DFT-LDA run on hexagonal MoP finished: density of states within about 0.2 eV of the Fermi level = 0.387 states/eV per atom, mean Fermi velocity = 6.262 10⁵ m/s
DFT-LDA run on CoPdGeSi [P4mm], (110) surface, 9.3 Å film finished: density of states within about 0.2 eV of the Fermi level = 0.654 states/eV per atom
DFT-LDA run on orthorhombic NiCo₂Si₆ (nickel cobalt silicide) [Immm, No. 71], (100) face, 5.7 Å thick finished: density of states within about 0.2 eV of the Fermi level = 0.480 states/eV per atom
WC run on orthorhombic intermetallic NbMo [Cmmm, No. 65], (100) face, 8.1 Å thick finished: density of states within about 0.2 eV of the Fermi level = 1.137 states/eV per atom